Simulation summary

crystal; symmetry; functional; ΔH_mix from the P63/mmc end members Zr and Zn [meV/atom]
Zr3Zn; No. 194; MACE-MPA-0 (machine-learned potential); -106.3